r2SCAN+U gives monoclinic Mg3VO4 in P2/c a shear modulus of 127 GPa, a Young's modulus of elasticity of 306 GPa, a ν of 0.20, a density ρ of 4.11 g/cm3, a B of 171 GPa and a universal elastic anisotropy index of 0.00.
r2SCAN gives orthorhombic MnIr5 in Amm2 a bulk resistivity times mean free path along the axis where the product is largest of 13.7 ×10⁻¹⁶ Ω m².
r2SCAN+rVV10 predicts that trigonal TaNbCTe2 in P3m1 has a reflectance dip wavelength of 600 nm and a reflectance at the dip of 37 %.
r2SCAN+rVV10 predicts that rhombohedral Ti3SbS8 in R-3m has a plasma energy of 1.59 eV, an rms electron group velocity at E_F of 2.86 ×10⁵ m/s, an interconnect figure of merit ρλ of 59.4 ×10⁻¹⁶ Ω m², a smallest principal plasma frequency of 0.21 eV, a largest intraband plasma frequency of 1.95 eV and a product of bulk resistivity and mean free path (ρ_0λ) along the optimal axis of 40.0 ×10⁻¹⁶ Ω m².
As measured, CrF2 (P21/c) has an ordered moment of 4 μB (distorted rutile, for Cr). HSE06 predicts that monoclinic chromium difluoride (CrF2) in P2_1/c has a largest unsigned sphere-projected magnetic moment among chromium sites of 3.13 Bohr magnetons.
r2SCAN gives tetragonal LaBi2O4At in P4/mmm a hole effective mass m_h* in the (001) plane of 0.38 m_0.
r2SCAN gives monoclinic TiW in P2_1/m a mean net atomic charge of Ti from Bader analysis of 1.02 e and a mean net atomic charge of W from Bader analysis of -1.02 e.
r2SCAN predicts that SrAg2Ga in P63/mmc has a nearest-neighbour Ag–Ga distance of 2.70 Å and a nearest-neighbour Sr–Ag distance of 3.24 Å.